Within r2SCAN+D3(BJ), Hf3SSe3Te2 (No. 8) is found to have a V/N of 26.7 A^3/atom.
Ti3NP (No. 140) was studied in MACE-MPA-0 (machine-learned potential), where its V/N equals 13.0 A^3/atom.
vacancy-ordered double perovskite Rb2SeBr6 (No. 225) (at 2 GPa) was studied in r²SCAN, where its V/N equals 30.1 A^3/atom.
Within PET-OMat-S (machine-learned potential), TaCu4Al5 (No. 123) (remark: doubtful: it relaxed to a cell whose proportions differ from the given one's by over 8%) is found to have a V/N of 14.0 A^3/atom.
Within r²SCAN, Ta2WCo9 (R3m) (+1% biaxial strain in the (10-10) plane) is found to have a V/N of 11.7 A^3/atom.
NiAu8 (No. 139) was studied in EAM (force field), where its V/N equals 16.4 A^3/atom.
Cu2CoGaSe4 (No. 121) was studied in PBEsol, where its V/N equals 20.5 A^3/atom.
Within r²SCAN, Fe6AlSi (No. 166) is found to have a V/N of 11.6 A^3/atom.
TmNiGe (P63/mmc) was studied in PBEsol, where its V/N equals 17.4 A^3/atom.
CaSbS3 (No. 148) was studied in LDA, where its V/N equals 24.5 A^3/atom.
Within MACE-MPA-0 (machine-learned potential), Fe3Cu4 (No. 146) is found to have a V/N of 12.0 A^3/atom.
Li3MgAl4 (No. 115) was studied in r²SCAN, where its V/N equals 16.8 A^3/atom.